h-BN in No. 194, N_B–Be_B center, at the measured lattice, charge 0, spin 1/2, about Cs symmetry, nucleus: N with 1 N at 1.34 Å, 1 B at 1.45 Å and 1 Be at 1.59 Å, 1.34 Å from the atom with the most spin; r2SCAN on HSE06 geometries; CQ(¹⁴N) 5.40 MHz; site spin magnetisation (Voronoi-cell integration) 0.167 electrons